1. clean Ge(001)-(2×1) apart from the reaction site, reaction SiH2Cl* → SiH2* + Cl* (decomposition of an adsorbed fragment; the group's Cl moves to a surface Ge atom that is three or more bonds from its site, and its Si atom bonds to a surface Ge atom that is two bonds from its site) at the two atoms of one dimer (Ge-SiH2Cl and Sn-Cl), 2.56 nm² simulation cell: transition-state theory on r2SCAN+rVV10 (remark: this method missed its lab check on barriers; a higher saddle may lie on the way; a lower path may exist; a state with two lone dangling bonds may have a lower, spin-polarized form; other bonds change too; the reference surface relaxed to a lower form) log₁₀ of the first-order rate constant for barrier crossing at 300 °C, in s⁻¹ 1.0, log₁₀ of the first-order rate constant for barrier crossing at 400 °C, in s⁻¹ 2.7, log₁₀ of the first-order rate constant for barrier crossing at 500 °C, in s⁻¹ 3.9
2. N on Si's site near the interface of SiO2 on Si0.75Ge0.25(001) strained to Si, in the Si$_{0.75}$Ge$_{0.25}$, 8.1 Å away from interface 1: HSE06 (remark: one site in one model; this method missed its lab check) thermodynamic charge transition level ε(+1/0) referenced to the Si$_{0.75}$Ge$_{0.25}$ valence band maximum 0.14 eV, thermodynamic charge transition level ε(0/-1) referenced to the Si$_{0.75}$Ge$_{0.25}$ valence band maximum 0.52 eV